Calculated properties

compound & space group & theory & result \\
\hline
monoclinic Hf2ZrPd4P4 & Pm & DFT (r2SCAN) & average volume of hafnium atoms by Bader partitioning 13.1 Å3; average volume of zirconium atoms by Bader partitioning 13.0 Å3; average volume of palladium atoms by Bader partitioning 17.3 Å3; average volume of phosphorus atoms by Bader partitioning 18.7 Å3 \\
monoclinic Pt3BBi & C2/m & DFT (r2SCAN) & average volume of platinum atoms by Bader partitioning 18.5 Å3; average volume of boron atoms by Bader partitioning 6.3 Å3; average volume of bismuth atoms by Bader partitioning 20.0 Å3 \\
KIn3Br4 & P2/c & r²SCAN+rVV10 & average volume of potassium atoms by Bader partitioning 21.4 Å3; average volume of indium atoms by Bader partitioning 30.7 Å3; average volume of bromine atoms by Bader partitioning 38.1 Å3 \\
rhombohedral TlLa(SO4)2 & R-3m & DFT (r2SCAN) & average volume of thallium atoms by Bader partitioning 28.7 Å3; average volume of lanthanum atoms by Bader partitioning 18.1 Å3; average volume of sulfur atoms by Bader partitioning 3.4 Å3; average volume of oxygen atoms by Bader partitioning 14.9 Å3 \\
orthorhombic Cu2FeGeS4 & Pmn21 & DFT (r2SCAN) & average volume of copper atoms by Bader partitioning 13.6 Å3; average volume of iron atoms by Bader partitioning 13.0 Å3; average volume of germanium atoms by Bader partitioning 13.4 Å3; average volume of sulfur atoms by Bader partitioning 23.5 Å3 \\
orthorhombic Ba2SbO5 & Pnma & DFT (r2SCAN) & average volume of barium atoms by Bader partitioning 23.0 Å3; average volume of antimony atoms by Bader partitioning 8.9 Å3; average volume of oxygen atoms by Bader partitioning 14.3 Å3 \\
tetragonal ordered IrGa0.25Al0.75 & P4/mmm & DFT (r2SCAN) & average volume of iridium atoms by Bader partitioning 21.5 Å3; average volume of gallium atoms by Bader partitioning 9.6 Å3; average volume of aluminum atoms by Bader partitioning 4.1 Å3 \\
hexagonal HfNbCAs & P63mc & DFT (r2SCAN) & average volume of hafnium atoms by Bader partitioning 12.4 Å3; average volume of niobium atoms by Bader partitioning 12.8 Å3; average volume of carbon atoms by Bader partitioning 13.3 Å3; average volume of arsenic atoms by Bader partitioning 21.5 Å3 \\
Mg3RhAu2Ga3 & P-62m & DFT (r2SCAN) & average volume of magnesium atoms by Bader partitioning 5.9 Å3; average volume of rhodium atoms by Bader partitioning 22.6 Å3; average volume of gold atoms by Bader partitioning 29.4 Å3; average volume of gallium atoms by Bader partitioning 17.6 Å3 \\
trigonal KAlW2O8 & P-3m1 & DFT (r2SCAN) & average volume of potassium atoms by Bader partitioning 18.8 Å3; average volume of aluminum atoms by Bader partitioning 3.2 Å3; average volume of tungsten atoms by Bader partitioning 11.8 Å3; average volume of oxygen atoms by Bader partitioning 17.3 Å3 \\
TlMgTiCl6 & Cc & r²SCAN+U+rVV10 & average volume of thallium atoms by Bader partitioning 32.8 Å3; average volume of magnesium atoms by Bader partitioning 5.4 Å3; average volume of titanium atoms by Bader partitioning 9.6 Å3; average volume of chlorine atoms by Bader partitioning 31.8 Å3 \\
monoclinic Fr2CO3·3H2O & P2/c & DFT (r2SCAN) & average volume of francium atoms by Bader partitioning 39.5 Å3; average volume of hydrogen atoms by Bader partitioning 1.8 Å3; average volume of carbon atoms by Bader partitioning 3.3 Å3; average volume of oxygen atoms by Bader partitioning 18.0 Å3 \\
orthorhombic K2Co2PdSe4 & Fmmm & DFT (r2SCAN) & average volume of potassium atoms by Bader partitioning 22.4 Å3; average volume of cobalt atoms by Bader partitioning 15.1 Å3; average volume of palladium atoms by Bader partitioning 21.4 Å3; average volume of selenium atoms by Bader partitioning 30.6 Å3 \\
triclinic Rb4CuCo2O7 & P-1 & r²SCAN+U & average volume of rubidium atoms by Bader partitioning 26.4 Å3; average volume of copper atoms by Bader partitioning 14.6 Å3; average volume of cobalt atoms by Bader partitioning 9.2 Å3; average volume of oxygen atoms by Bader partitioning 17.7 Å3 \\
monoclinic La3Ni3Ge & C2/m & DFT (r2SCAN) & average volume of lanthanum atoms by Bader partitioning 24.2 Å3; average volume of nickel atoms by Bader partitioning 20.2 Å3; average volume of germanium atoms by Bader partitioning 19.9 Å3 \\
cubic Cs4BaU3S12 & Im-3m & r²SCAN+rVV10 & average volume of cesium atoms by Bader partitioning 36.6 Å3; average volume of barium atoms by Bader partitioning 24.4 Å3; average volume of uranium atoms by Bader partitioning 17.8 Å3; average volume of sulfur atoms by Bader partitioning 31.7 Å3 \\
orthorhombic P & Imma & DFT (r2SCAN) & average volume of phosphorus atoms by Bader partitioning 16.0 Å3 \\
rhombohedral La6RuRh & R-3 & DFT (r2SCAN) & average volume of lanthanum atoms by Bader partitioning 35.3 Å3; average volume of ruthenium atoms by Bader partitioning 34.3 Å3; average volume of rhodium atoms by Bader partitioning 34.1 Å3 \\
hexagonal AgAu6Zn6 & P6/mmm & DFT (r2SCAN) & average volume of silver atoms by Bader partitioning 17.6 Å3; average volume of gold atoms by Bader partitioning 20.6 Å3; average volume of zinc atoms by Bader partitioning 11.6 Å3 \\
tetragonal Cu2AgZn3 & P4/mmm & DFT (r2SCAN) & average volume of copper atoms by Bader partitioning 12.8 Å3; average volume of silver atoms by Bader partitioning 17.4 Å3; average volume of zinc atoms by Bader partitioning 12.6 Å3 \\
monoclinic Zr3Mn8Si & Cm & DFT (r2SCAN) & average volume of zirconium atoms by Bader partitioning 15.2 Å3; average volume of manganese atoms by Bader partitioning 15.1 Å3; average volume of silicon atoms by Bader partitioning 20.0 Å3 \\
monoclinic Ac2MnSbS6 & P21/c & DFT (r2SCAN) & average volume of manganese atoms by Bader partitioning 10.9 Å3; average volume of actinium atoms by Bader partitioning 24.2 Å3; average volume of antimony atoms by Bader partitioning 17.6 Å3; average volume of sulfur atoms by Bader partitioning 27.3 Å3 \\
Ba2Au & Pbca & DFT (r2SCAN) & average volume of barium atoms by Bader partitioning 39.9 Å3; average volume of gold atoms by Bader partitioning 53.1 Å3 \\
tetragonal Ba2YTaO6 & - & DFT (r2SCAN) & average volume of barium atoms by Bader partitioning 22.9 Å3; average volume of yttrium atoms by Bader partitioning 11.9 Å3; average volume of tantalum atoms by Bader partitioning 8.9 Å3; average volume of oxygen atoms by Bader partitioning 14.1 Å3 \\